optPBE-vdW run on Ba4BiO6 (R-3c), -1.2% (10-10) biaxial strain finished: DOS near EF (about ±0.4 eV) = 0.236 states/eV per atom
DFT (r2SCAN) run on Sc5SnS4 (I4/m) finished: V/N = 19.4 Å³/atom